| Formula | Case | Theory | Boron-11 quadrupole coupling constant (QCC) [MHz] | Spin density integrated over the atom's Voronoi cell [electrons] |
|---|---|---|---|---|
| c-BN | O-C pair (O_N–C_B), charge -1, spin 1/2, about Cs symmetry, nucleus: B with 1 O at 1.52 Å, 2 N at 1.57 Å and 1 C at 1.58 Å, 1.58 Å from the atom with the most spin | r²SCAN on HSE06 geometries | -1.68 | -0.008 |